Calculated properties

| formula | symmetry | case | functional | remark | result |
|---|---|---|---|---|---|
| CdTe | - | vacancy on the cadmium sublattice, lowest-energy configuration for each charge state | r2SCAN meta-GGA | not checked against measurements | P_min (q = 0), lowest principal value of the elastic dipole tensor Pij (P > 0 for expansion) -5.3 eV; P2 (q = 0), elastic dipole tensor eigenvalue with P1 ≤ P2 ≤ P3 (positive for expansion) -1.5 eV; highest principal component of the elastic dipole tensor, P_max (charge state 0, positive for expansion of the host) 0.0 eV |
| GaAs | - | copper atom occupying a gallium lattice site adjacent to a silicon atom occupying a gallium lattice site, lowest-energy configuration for each charge state | HSE06 hybrid DFT | - | lowest principal value of the force dipole tensor at defect charge q = -1, Fermi level at the top of the valence band (positive when it dilates the crystal) -4.0 eV; median eigenvalue of Pij for q = -1 and EF = Ev (positive = lattice expansion) -3.7 eV; most positive principal value of the elastic dipole tensor for charge state -1, Fermi level pinned at the VBM (positive for an expansive defect) -3.7 eV |
| wurtzite GaN | P63mc | Li on Ga's site next to interstitial Li, in its lowest form at each charge | HSEsol | not checked against measurements | lowest principal value of the force dipole tensor at defect charge q = +1, Fermi level at the top of the valence band (positive when it dilates the crystal) 5.2 eV; median eigenvalue of Pij for q = +1 and EF = Ev (positive = lattice expansion) 10.5 eV; most positive principal value of the elastic dipole tensor for charge state +1, Fermi level pinned at the VBM (positive for an expansive defect) 11.3 eV |
| theta-Al2O3 | C2/m | iron atom occupying an aluminum lattice site adjacent to a vacancy on the aluminum sublattice, at the global minimum of its migration energy profile | DFT (PBEsol) | a rival form or path lies close; the supercell may bias an open shell's anisotropy; not checked against measurements | lowest principal value of the force dipole tensor at defect charge q = -3, Fermi level at the top of the valence band (positive when it dilates the crystal) -5.0 eV; median eigenvalue of Pij for q = -3 and EF = Ev (positive = lattice expansion) 10.4 eV; most positive principal value of the elastic dipole tensor for charge state -3, Fermi level pinned at the VBM (positive for an expansive defect) 14.5 eV |
| bixbyite In2O3 | - | silicon atom occupying an indium lattice site adjacent to a zinc atom occupying an indium lattice site, lowest-energy configuration for each charge state | DD-r²SCAN | not checked against measurements | P_min (q = 0), lowest principal value of the elastic dipole tensor Pij (P > 0 for expansion) -17.7 eV; P2 (q = 0), elastic dipole tensor eigenvalue with P1 ≤ P2 ≤ P3 (positive for expansion) -12.6 eV; highest principal component of the elastic dipole tensor, P_max (charge state 0, positive for expansion of the host) -9.3 eV |
| monoclinic ZrO2 | - | calcium atom occupying a zirconium lattice site adjacent to a germanium atom occupying a zirconium lattice site, lowest-energy configuration for each charge state | DD-r²SCAN | the pair may not be bound; not checked against measurements | lowest principal value of the force dipole tensor at defect charge q = -4, Fermi level at the top of the valence band (positive when it dilates the crystal) 16.8 eV; median eigenvalue of Pij for q = -4 and EF = Ev (positive = lattice expansion) 21.0 eV; most positive principal value of the elastic dipole tensor for charge state -4, Fermi level pinned at the VBM (positive for an expansive defect) 38.3 eV |
| bixbyite Y2O3 | - | platinum at an interstitial site, at the global minimum of its migration energy profile | HSE06 hybrid DFT | a rival form or path lies close; not checked against measurements | lowest principal value of the force dipole tensor at defect charge q = +2, Fermi level at the top of the valence band (positive when it dilates the crystal) 4.1 eV; median eigenvalue of Pij for q = +2 and EF = Ev (positive = lattice expansion) 9.5 eV; most positive principal value of the elastic dipole tensor for charge state +2, Fermi level pinned at the VBM (positive for an expansive defect) 25.5 eV |
| beta-Si3N4 | - | iron atom occupying a silicon lattice site, lowest-energy configuration for each charge state | HSE06 hybrid DFT | the supercell may bias an open shell's anisotropy; not checked against measurements | lowest principal value of the force dipole tensor at defect charge q = -1, Fermi level at the top of the valence band (positive when it dilates the crystal) 9.4 eV; median eigenvalue of Pij for q = -1 and EF = Ev (positive = lattice expansion) 13.4 eV; most positive principal value of the elastic dipole tensor for charge state -1, Fermi level pinned at the VBM (positive for an expansive defect) 14.9 eV |
| argutite (GeO2) | - | chlorine atom occupying an oxygen lattice site adjacent to a vacancy on the oxygen sublattice, at the global minimum of its migration energy profile | HSE06 hybrid DFT | the pair may not be bound; a rival form or path lies close; not checked against measurements | lowest principal value of the force dipole tensor at defect charge q = +3, Fermi level at the top of the valence band (positive when it dilates the crystal) 21.1 eV; median eigenvalue of Pij for q = +3 and EF = Ev (positive = lattice expansion) 26.7 eV; most positive principal value of the elastic dipole tensor for charge state +3, Fermi level pinned at the VBM (positive for an expansive defect) 28.3 eV |
| β-Ga2O3 | C2/m | indium atom occupying a gallium lattice site adjacent to a native gallium interstitial, lowest-energy configuration for each charge state | DD-r²SCAN | not checked against measurements | lowest principal value of the force dipole tensor at defect charge q = +3, Fermi level at the top of the valence band (positive when it dilates the crystal) 14.5 eV; median eigenvalue of Pij for q = +3 and EF = Ev (positive = lattice expansion) 21.7 eV; most positive principal value of the elastic dipole tensor for charge state +3, Fermi level pinned at the VBM (positive for an expansive defect) 32.4 eV |
| MgO | - | scandium atom occupying a magnesium lattice site adjacent to a titanium atom occupying a magnesium lattice site, lowest-energy configuration for each charge state | HSE06 hybrid DFT | the supercell may bias an open shell's anisotropy; not checked against measurements | P_min (q = 0), lowest principal value of the elastic dipole tensor Pij (P > 0 for expansion) 4.8 eV; P2 (q = 0), elastic dipole tensor eigenvalue with P1 ≤ P2 ≤ P3 (positive for expansion) 9.7 eV; highest principal component of the elastic dipole tensor, P_max (charge state 0, positive for expansion of the host) 11.6 eV |
| 4H-SiC | P6_3mc | beryllium atom occupying a silicon lattice site adjacent to a vanadium atom occupying a silicon lattice site, lowest-energy configuration for each charge state | r2SCAN meta-GGA | not checked against measurements | lowest principal value of the force dipole tensor at defect charge q = -1, Fermi level at the top of the valence band (positive when it dilates the crystal) -0.9 eV; median eigenvalue of Pij for q = -1 and EF = Ev (positive = lattice expansion) 1.5 eV; most positive principal value of the elastic dipole tensor for charge state -1, Fermi level pinned at the VBM (positive for an expansive defect) 3.6 eV |
| HfZrO4 | Pc | carbon atom occupying an oxygen lattice site adjacent to a lanthanum atom occupying a hafnium lattice site, ordered phase of the alloy, minimum-energy defect configuration at each q | r2SCAN meta-GGA | the pair may not be bound; not checked against measurements | lowest principal value of the force dipole tensor at defect charge q = -3, Fermi level at the top of the valence band (positive when it dilates the crystal) 23.3 eV; median eigenvalue of Pij for q = -3 and EF = Ev (positive = lattice expansion) 36.2 eV; most positive principal value of the elastic dipole tensor for charge state -3, Fermi level pinned at the VBM (positive for an expansive defect) 43.0 eV |
| sinoite (Si2N2O) | - | boron atom occupying a silicon lattice site adjacent to a carbon atom occupying a nitrogen lattice site, lowest-energy configuration for each charge state | DD-r²SCAN | not checked against measurements | P_min (q = 0), lowest principal value of the elastic dipole tensor Pij (P > 0 for expansion) -26.6 eV; P2 (q = 0), elastic dipole tensor eigenvalue with P1 ≤ P2 ≤ P3 (positive for expansion) -5.8 eV; highest principal component of the elastic dipole tensor, P_max (charge state 0, positive for expansion of the host) 3.2 eV |
| cubic diamond (C) | - | substitutional germanium atom adjacent to a substitutional nitrogen atom, lowest-energy configuration for each charge state | HSE06 hybrid DFT | - | P_min (q = 0), lowest principal value of the elastic dipole tensor Pij (P > 0 for expansion) 25.1 eV; P2 (q = 0), elastic dipole tensor eigenvalue with P1 ≤ P2 ≤ P3 (positive for expansion) 30.0 eV; highest principal component of the elastic dipole tensor, P_max (charge state 0, positive for expansion of the host) 52.1 eV |
| Si | - | substitutional selenium atom adjacent to a substitutional selenium atom, lowest-energy configuration for each charge state | HSE06 hybrid DFT | - | lowest principal value of the force dipole tensor at defect charge q = +1, Fermi level at the top of the valence band (positive when it dilates the crystal) 2.8 eV; median eigenvalue of Pij for q = +1 and EF = Ev (positive = lattice expansion) 2.8 eV; most positive principal value of the elastic dipole tensor for charge state +1, Fermi level pinned at the VBM (positive for an expansive defect) 13.3 eV |
| BN | F-43m | silicon atom occupying a boron lattice site adjacent to a vacancy on the boron sublattice, lowest-energy configuration for each charge state | DD-r²SCAN | not checked against measurements | lowest principal value of the force dipole tensor at defect charge q = -1, Fermi level at the top of the valence band (positive when it dilates the crystal) 12.8 eV; median eigenvalue of Pij for q = -1 and EF = Ev (positive = lattice expansion) 24.4 eV; most positive principal value of the elastic dipole tensor for charge state -1, Fermi level pinned at the VBM (positive for an expansive defect) 25.3 eV |
| cubic CaF2 | - | aluminum at an interstitial site, at the global minimum of its migration energy profile | HSE06 hybrid DFT | a rival form or path lies close; not checked against measurements | lowest principal value of the force dipole tensor at defect charge q = +1, Fermi level at the top of the valence band (positive when it dilates the crystal) 11.1 eV; median eigenvalue of Pij for q = +1 and EF = Ev (positive = lattice expansion) 11.1 eV; most positive principal value of the elastic dipole tensor for charge state +1, Fermi level pinned at the VBM (positive for an expansive defect) 17.1 eV |
| monoclinic HfO2 | P21/c | S on O's site next to Y on Hf's site, in its lowest form at each charge | HSE06 hybrid DFT | not checked against measurements | lowest principal value of the force dipole tensor at defect charge q = +1, Fermi level at the top of the valence band (positive when it dilates the crystal) 14.6 eV; median eigenvalue of Pij for q = +1 and EF = Ev (positive = lattice expansion) 20.4 eV; most positive principal value of the elastic dipole tensor for charge state +1, Fermi level pinned at the VBM (positive for an expansive defect) 27.3 eV |
| rutile SnO2 | P4_2/mnm | gold atom occupying a tin lattice site, lowest-energy configuration for each charge state | DD-r²SCAN | not checked against measurements | lowest principal value of the force dipole tensor at defect charge q = +1, Fermi level at the top of the valence band (positive when it dilates the crystal) -8.1 eV; median eigenvalue of Pij for q = +1 and EF = Ev (positive = lattice expansion) -3.5 eV; most positive principal value of the elastic dipole tensor for charge state +1, Fermi level pinned at the VBM (positive for an expansive defect) -2.7 eV |
| AlN | - | beryllium atom occupying an aluminum lattice site adjacent to a calcium atom occupying an aluminum lattice site, lowest-energy configuration for each charge state | DD-r²SCAN | not checked against measurements | P_min (q = 0), lowest principal value of the elastic dipole tensor Pij (P > 0 for expansion) -0.5 eV; P2 (q = 0), elastic dipole tensor eigenvalue with P1 ≤ P2 ≤ P3 (positive for expansion) 8.5 eV; highest principal component of the elastic dipole tensor, P_max (charge state 0, positive for expansion of the host) 17.1 eV |
| C-type Sc2O3 | - | fluorine atom occupying an oxygen lattice site adjacent to a nitrogen atom occupying an oxygen lattice site, lowest-energy configuration for each charge state | r2SCAN meta-GGA | the supercell may bias an open shell's anisotropy; not checked against measurements | lowest principal value of the force dipole tensor at defect charge q = -1, Fermi level at the top of the valence band (positive when it dilates the crystal) 5.7 eV; median eigenvalue of Pij for q = -1 and EF = Ev (positive = lattice expansion) 7.4 eV; most positive principal value of the elastic dipole tensor for charge state -1, Fermi level pinned at the VBM (positive for an expansive defect) 9.4 eV |
| alpha-quartz SiO2 | - | carbon atom occupying an oxygen lattice site adjacent to copper at an interstitial site, lowest-energy configuration for each charge state | r2SCAN meta-GGA | the spin is unsure; the supercell may bias an open shell's anisotropy; not checked against measurements | lowest principal value of the force dipole tensor at defect charge q = +1, Fermi level at the top of the valence band (positive when it dilates the crystal) 1.9 eV; median eigenvalue of Pij for q = +1 and EF = Ev (positive = lattice expansion) 2.2 eV; most positive principal value of the elastic dipole tensor for charge state +1, Fermi level pinned at the VBM (positive for an expansive defect) 8.0 eV |
| rhombohedral LaAlO3 | - | hafnium atom occupying an aluminum lattice site, lowest-energy configuration for each charge state | DD-r²SCAN | rough, as the host's stress is far from linear; not checked against measurements | lowest principal value of the force dipole tensor at defect charge q = +1, Fermi level at the top of the valence band (positive when it dilates the crystal) 19.5 eV; median eigenvalue of Pij for q = +1 and EF = Ev (positive = lattice expansion) 21.8 eV; most positive principal value of the elastic dipole tensor for charge state +1, Fermi level pinned at the VBM (positive for an expansive defect) 21.8 eV |